| formula | space group | system | functional | remark | result |
|---|---|---|---|---|---|
| BF3 adsorbed on bare Cu(100) | - | coverage 0.99 per nm², intact | vdW-DF2 | the same calculation in r2SCAN+rVV10 missed its lab check | energy of adsorption, negative when adsorption is favorable -0.18 eV |
| monoclinic ZrO2 | P21/c | Ni on Zr's site, charge +1, spin 1/2, about C1 symmetry, nucleus: Zr with 7 O at 2.04 to 2.26 Å, 4.23 Å from the atom with the most spin | PBEsol on HSE06 geometries | hardly checked against measurements for such a metal; a lower, rearranged state exists; the isotropic part lacks core polarization | ⁹¹Zr anisotropic hyperfine coupling constant b (A∥ = a + 2b) -0.28 MHz |
| loss of SiI from adsorbed cyclo[CH(SiI)CHCHCHCH] to give Cp(ads) and SiI(ads) on C49-TiSi₂(021) terminated by silicon (cell setting a < c < b) | - | - | harmonic transition-state theory on rev-vdW-DF2 | this method missed its lab check on barriers | log10 k_f(200 °C) in s⁻¹ 7.7; log10 k_f(300 °C) in s⁻¹ 8.8; log10 k_f(400 °C) in s⁻¹ 9.6; log10 of the reverse reaction rate per site in s⁻¹ at unit coverages and 300 °C 7.1 |
| amorphous Si₂N₂O with 1.7 × 10¹⁴ NH₂/cm², 3.4 × 10¹⁴ OH/cm² and 3.4 × 10¹⁴ NH/cm² | - | etch step (*NH)(*O)SiF2 + HF(g) → (*NH)SiF3 + *OH (HF breaking the Si-O back bond; once the site has reacted with 1 HF), reacting Si with initial Si–F 1.58, 1.60 Å, Si–O 1.62 Å and Si–N 1.68 Å, 1.62 Å bond cleaved, 1.18 nm² supercell | r2SCAN+rVV10 | not checked against measurements; one patch of a glass that a learned potential made; one site of one small amorphous model; the surface is metastable, as it has a lower form | adsorption energy of the pre-reaction complex (negative if exothermic) -1.03 eV; product energy relative to the separated reactants at the best site found -0.74 eV |
| diamond cubic Si | Fd3̄m | Te–Bi complex (Te_{Si}–Bi_{Si}), charge 0, spin 1/2, about C3v symmetry, nucleus: Te with 3 Si at 2.57 to 2.58 Å and 1 Bi at 3.21 Å, part of the defect, 2.57 Å from the atom with the most spin | r2SCAN on HSE06 geometries | probably depends on the cell's size; the isotropic part lacks core polarization; in a test radical the isotropic part was over 25% off the all-electron value | A_iso(¹²⁵Te) -1868 MHz; anisotropic ¹²⁵Te hyperfine constant b (A∥ = a + 2b) -55.8 MHz |
| ordered Hf₀.₅Zr₀.₅O₂ | Pc | Ta-on-Hf substitution (Ta_{Hf}), polar orthorhombic phase, Hf and Zr in alternate (001) planes, charge -2, spin 1/2, about C1 symmetry, nucleus: O with 2 Hf at 2.13 to 2.26 Å and 2 Zr at 2.15 to 2.25 Å, 3.7 Å from the atom with the most spin | DD-PBE0 on HSE06 geometries | this charge is never the stable one | isotropic hyperfine interaction with the oxygen-17 nucleus -6.74 MHz; anisotropic ¹⁷O hyperfine coupling constant b (A∥ = a + 2b) -1.50 MHz; oxygen-17 quadrupole coupling constant (QCC) -1.46 MHz; Voronoi spin population of the atom 0.022 electrons |
| TaSi2 | P6222 | Fe migration by the vacancy mechanism, on Ta's site, paired with a vacancy of Ta | RPBE on r2SCAN geometries | not checked against measurements; an upper bound; a lower path may be missing; activation energies built on it missed their lab check | energy barrier for migration parallel to [010] 5.15 eV; upper bound on the barrier to 3D long-range migration, E_m 5.33 eV; energy of the highest solute–vacancy exchange transition state above the lowest-energy solute–vacancy pair 3.75 eV |
| thermal CoCp2/HCOOH ALD of Co on Co(0001) | - | doses: 10 Pa for 2 s then 100 Pa for 10 s, with 5 s purges | a mean-field microkinetic model on rev-vdW-DF2 (worse than guessing on published processes) | this model missed its lab check; may miss an oxide, with no Hubbard U; the model has no sink for the precursor's carbon, so any that stays limits growth; saturation is unsure, as dense layers rebuild the surface; self-limited growth, with solid C favoured | net Co atom uptake per ALD cycle at 300 °C 0.81 atoms/nm² |
| lone Ag adatom at a square-microfaceted A step on Au(111) | - | - | transition-state theory on PBEsol with r2SCAN+rVV10's prefactor | the same calculation in r2SCAN+rVV10 missed its lab check on barriers; the prefactor is assumed, and may be tenfold off | per-path rate constant for interlayer exchange down the step at 25 °C 1.3e+06 s⁻¹; per-path rate constant for interlayer exchange down the step at 100 °C 2.1e+07 s⁻¹; per-path rate constant for interlayer exchange down the step at 250 °C 4.8e+08 s⁻¹; per-path rate constant for interlayer exchange down the step at 400 °C 2.8e+09 s⁻¹ |
| V_O+N near the a-Al₂O₃/ZnO(112̄0) interface | - | z = 0.5 Å into ZnO, with z = 0 at interface 1 | r²SCAN | one site in one model; not checked against measurements | binding energy of N relative to a free N atom (positive if bound), charge state +1 before and after binding 3.56 eV; binding energy of N relative to a free N atom (positive if bound), charge state 0 before and after binding 4.72 eV; N BE w.r.t. isolated atom (Fermi level at ZnO VB maximum, positive = bound) 2.42 eV; binding energy with respect to free atomic nitrogen for a mid-gap Fermi level in ZnO (positive means favourable) 4.00 eV; E_bind(N) (isolated-atom reference, exothermic positive, E_F = E_CBM of ZnO) 5.69 eV |
| pristine ZrN(100) | - | ordered monolayer of the thiol C10H5F17S (R-SH → RS* + ½ H2, R = 1H,1H,2H,2H-perfluorodecyl) | rev-vdW-DF2 | this kind of calculation missed its lab check | coverage Γ of lowest E per molecule (tested at 2.73, 3.18 and 3.82) 2.73 molecules/nm² |
| intermetallic NiAl | Pm3̄m | randomly distributed substitutional S on Al sites, 2.8 defects per 100 lattice sites, i.e. 6% of the Al sublattice | PBEsol | - | root-mean-square displacement of atoms from their ideal lattice positions 0.05 Å; largest principal lattice strain in any cell vs. the perfect crystal at the same volume (±2 points) 0.3 % |
| amorphous In-Zn oxide (In:Zn = 2:1) | - | Zn atom (bonded to 4 O; 2.76 Å from the defect) at interstitial H (charge +1; as a hydroxyl; nearest metals Zn at 2.4 Å, In at 2.6 Å, Zn at 2.8 Å, In at 2.9 Å and In at 2.9 Å) | r²SCAN | such values missed their lab check; a learned potential made the glass; the sign means little, as η is near 1 | C_Q (e²qQ/h) of ⁶⁷Zn -14.5 MHz; electric field gradient asymmetry parameter 0.94 |
| polar orthorhombic HfO₂ | Pca2₁ | N–Mg complex (N_{O}–Mg_{Hf}), charge +2, spin 1/2, on the O site with 3 Hf at a mean 2.10 Å, about C1 symmetry, nucleus: Mg with 6 O at 1.93 to 2.36 Å and 1 N at 2.29 Å, part of the defect, 2.29 Å from the atom with the most spin | r2SCAN on HSE06 geometries | the electron may be partly the host's own; the isotropic part lacks core polarization | isotropic hyperfine constant a(²⁵Mg) 1.72 MHz; b(²⁵Mg) = (A∥ − a)/2 0.17 MHz |
| diamond (C) | - | substitutional W (W_{C}), charge -1, spin 1/2, about D2d symmetry, nucleus: C with 4 C at 1.52 to 1.55 Å, 3.93 Å from the atom with the most spin, mean of 4 alike | PBEsol on HSE06 geometries | - | isotropic HFCC for ¹³C 3.75 MHz; dipolar ¹³C hyperfine coupling constant T (A∥ = a_iso + 2T) 0.78 MHz; Voronoi spin population of the atom 0.006 electrons |
| V_O + 2 F near the a-HfO₂/a-SiO₂ interface | - | distance from interface 1 into the amorphous HfO₂: 2.7 Å | HISS | one site in one model; not checked against measurements | E_B (positive = exothermic binding) from 2 atomic F, same charge +1 on both sides of the reaction 7.64 eV |
| reactant complex of the gas-phase protolysis Pt(acac)2 + H2O2 → Pt(acac)(OOH) + Hacac | - | singlet; Hacac: acetylacetone (enol), acac: acetylacetonate | PW6B95-D3(BJ)//ωB97X-D3(BJ) | not checked against measurements | ΔH(298 K) relative to separated reactants -29.7 kJ mol⁻¹ |
| reaction Ir(C2H4)2(Cp)* → Ir(cyclo[CCHCHCHCH])(C2H4)2* + H* on Ir(111) precovered with 3.7 NH per nm² | - | in-plane cell area 1.61 nm² | optB88-vdW//rev-vdW-DF2 | the same calculation in rev-vdW-DF2 missed its lab check on clean surfaces' barriers; the layer has a lower arrangement that the search missed; the layer rearranges into a lower form than its reference; the search may have missed a lower arrangement of the layer | forward activation barrier from the adsorbed reactant 0.47 eV |
| intermetallic OsAl | Pm3̄m | Na diffusing by the vacancy mechanism, substitutional on the Al site, paired with V_Al | PBEsol on r2SCAN geometries | not checked against measurements; a lower, disordered structure isn't counted; in the lowest pair an atom of Os has filled the Al vacancy and left its own site empty | solute–vacancy binding enthalpy at 0 K (positive when the pair is bound) 0.70 eV |
| CoSi₂ (cobalt silicide) | Fm3̄m | randomly distributed substitutional F on Co sites, 12.1 defects per 100 lattice sites, i.e. 36% of the Co sublattice | r2SCAN on PBEsol geometries | the lattice partly rebuilt itself on relaxing; a cell changed shape, which a film might not allow | Fermi-level DOS per atom 0.21 states/(eV atom) |
| 2H-MoS₂ | P6₃/mmc | H–O complex (Hᵢ–O_{S}), 2H polytype, at the measured lattice, charge 0, Cs symmetry, local vibrational mode: the 2nd highest of 4, a bend or wag of H across its bond to O | r²SCAN | - | harmonic vibrational frequency 802 cm⁻¹; harmonic frequency with the defect's H replaced by D 614 cm⁻¹; harmonic wavenumber after ¹⁶O → ¹⁸O isotopic substitution of the defect's oxygen 796 cm⁻¹ |
| the reaction Mo((CH3)3CN)2(N(CH3)2)2* → Mo(CH3C(CH2)(CH3)N)((CH3)3CN)(N(CH3)2)2* + H* on Mo(321) precovered with 9.0 NH per nm² | - | 1.67 nm² cell | r2SCAN+rVV10//rev-vdW-DF2 | the same calculation in rev-vdW-DF2 missed its lab check on clean surfaces' barriers; the layer rearranges into a higher form than its reference, and a lower one may exist; it may split as it lands; the barrier may be far too high, as the path may not begin at the reactant's lowest pose; the search may have missed a lower arrangement of the layer | forward activation barrier from the adsorbed reactant 2.36 eV |
| Li on free-standing pristine graphene under +2% biaxial strain (tensile) | - | - | RPBE on r2SCAN+rVV10 geometries | the same calculation in r2SCAN+rVV10 missed its lab check | E_b at the lowest-energy site, relative to the free atom (positive = bound) 1.22 eV; E_TS (through-sheet penetration, free atom = 0) 5.54 eV |
| t-phase (P42/nmc) HfO₂ with Al and Y dopants on 3.12% and 3.12% of the cation sites and compensating vacancies on 1.56% of the O sublattice | - | zero stress, one Hf₃₀AlYO₆₃ special quasirandom structure (SQS) | r2SCAN+rVV10 | the tetragonal cell is distorted, and is tetragonal only on average | effective coordination number of oxygen 3.2; average bond length of O 2.117 Å |
| NbSi₂ (niobium silicide) | P6₂22 | Sn diffusing by the vacancy mechanism, substitutional on the Si site, paired with V_Si | optB86b-vdW on r2SCAN geometries | not checked against measurements; activation energies built on it missed their lab check | energy barrier for migration parallel to [11̄0] 0.90 eV; upper bound on the barrier to 3D long-range migration, E_m 1.00 eV; energy of the highest solute–vacancy exchange transition state above the lowest-energy solute–vacancy pair 0.65 eV |
| gaseous Cr(PF3) | - | name: (trifluorophosphine)chromium | G0W0@ωB97X-D3(BJ)//ωB97X-D3(BJ) | not checked against measurements | IE of occupied level 1, numbered from the top with degenerate levels merged 6.2 eV; IE of occupied level 2, numbered from the top with degenerate levels merged 7.8 eV; IE of occupied level 3, numbered from the top with degenerate levels merged 7.9 eV; IE of occupied level 4, numbered from the top with degenerate levels merged 12.8 eV; IE of occupied level 5, numbered from the top with degenerate levels merged 13.3 eV; IE of occupied level 6, numbered from the top with degenerate levels merged 16.3 eV |
| rutile O₂Sn | P4₂/mnm | Cr-on-Sn substitution (Cr_{Sn}), charge -1, spin 3/2, about D2h symmetry, nucleus: O with 1 Cr at 2.02 Å and 2 Sn at 2.03 to 2.04 Å, 2.02 Å from the atom with the most spin, mean of 4 alike | HSE06 | - | principal component of A(¹⁷O) with the smallest absolute value 0.86 MHz; intermediate-magnitude principal value of the ¹⁷O hyperfine tensor 3.44 MHz; oxygen-17 hyperfine interaction tensor eigenvalue farthest from zero 5.43 MHz; core correction A_1c to the ¹⁷O Fermi-contact hyperfine coupling -0.20 MHz |
| α-quartz GeO2 | P3121 | Au on Ge's site | r²SCAN | the spin is unsure | μ_Au in the PAW sphere at defect charge state q = +3 -0.02 Bohr magnetons; μ_Au in the PAW sphere at defect charge state q = 0 0.26 Bohr magnetons |
| (001) face of germanium (2×1 structure, rest of the surface covered with H) | - | band of the wag of BH2 bonded to two Ge (one mode per cell) at the reacting site after the step B2H6(g) → BH3* + BH3(g) (at the two atoms of one dimer (bare Ge and bare Ge)), in-plane cell area of 2.6 nm² | rev-vdW-DF2 | not checked against measurements; the product may have lower forms | absolute IR intensity A per cell (E-field perpendicular to the surface) 0.3 km/mol |
| SiH(NMe2)3 adsorbed on a free monolayer of WSe2 | - | molecularly adsorbed at 0.66 per nm² | RPBE-D3//r2SCAN+rVV10 | not checked against measurements | energy of adsorption, negative when adsorption is favorable -0.73 eV |
| Gd-substituted Pbca HfO₂ (antipolar orthorhombic), Gd/(all cations) = 6.25%, compensating O vacancy site fraction = 1.56% | - | lattice-matched to the polar phase's (111) plane under -1% biaxial strain, own minimum-energy orientation, cation disorder from a single Hf₃₀Gd₂O₆₃ SQS | HSE06 on r2SCAN+rVV10 geometries | not checked against measurements | relative energy with respect to the ferroelectric Pca2_1 film -11.1 meV per formula unit |
| V_N–F pair near the Al₂O₃/GaN(0001) heterointerface | - | 6.2 Å deep in GaN, interface 2, N-face (0001̄) GaN/Al₂O₃ | HISS | one site in one model; a metastable level in HSE06; the same calculation in HSE06 missed its lab check | thermodynamic charge-state transition energy (+2/+1) from the valence band top of GaN 3.32 eV; thermodynamic charge-state transition energy (+1/0) from the valence band top of GaN 2.84 eV |